Simulation summary

amorphous ternary oxide containing indium and gallium in a mole ratio of 1 to 5, 12 In atoms, pristine, quenched model 8 by r2SCAN meta-GGA (remark: not checked against measurements; a learned potential made the glass) -> initial-state In 1s core-electron binding energy (CEBE) relative to the mean of all In atoms, averaged across the 5 with bonds to 5 O 0.12 eV, initial-state In 1s core-electron binding energy (CEBE) relative to the mean of all In atoms, averaged across the 6 with bonds to 6 O -0.16 eV